Calculated properties

| formula | case | theory | tungsten height increase Δh at 161.51 fs [Å] | tungsten height increase Δh at 208.18 fs [Å] | tungsten height increase Δh at 261.05 fs [Å] |
|---|---|---|---|---|---|
| initially clean W(110) surface with H at a coverage of 10.6 × 10¹⁴ cm⁻² | recoil ejection of W from the surface, kick along the outward normal to the W atom, which has 10 W-W and 3 W-H bonds to the surface and lies 1.06 Å below the highest atom, 0.85 nm² cell at 0 K, one trajectory after a recoil of 11.64 eV | r2SCAN molecular dynamics | 3.51 | 4.02 | 4.51 |